First-principles data

r2SCAN+U run on NaSrFeF6 (space group P212121) (remark: the magnetic order is undecided) finished: magnetic moment = 0.56 μ_B/atom
r2SCAN+U run on tetragonal V₂Rb₇F₁₁ (space group I4/mmm, no. 139) finished: magnetic moment = 0.00 μ_B/atom
DFT-PBE run on hexagonal Be₃Sc₃Si₂B (space group P6̄2m, no. 189) finished: magnetic moment = 0.00 μ_B/atom
DFT-PBE run on W2BeB (space group Amm2) finished: magnetic moment = 0.00 μ_B/atom
r2SCAN+rVV10 run on La2GeI2 (space group P63/mmc) finished: magnetic moment = 0.00 μ_B/atom
r2SCAN+U run on cubic MoAg₂KF₆ (space group Fm3̄m, no. 225) (remark: the magnetic order is undecided) finished: magnetic moment = 0.30 μ_B/atom
DFT-r2SCAN run on Hf3Ni20B6 (space group Fm-3m) finished: magnetic moment = 0.00 μ_B/atom
r2SCAN+rVV10 run on tetragonal BaO·2H₂O (space group P4mm, no. 99) finished: magnetic moment = 0.00 μ_B/atom